First-principles data

formula, symmetry, functional, surface energy γ of the lowest-energy face in its most stable termination [J/m²], WF of the most easily formed facet in its most stable termination [eV]
Ti₄CN₃, R3̄m, r²SCAN, 1.57, 3.04